Computed values

a (001)-oriented Ag2CuAl2 surface (space group Immm) (20.4 Å film) was studied in r²SCAN, where its E_vac − EF equals 4.25 eV.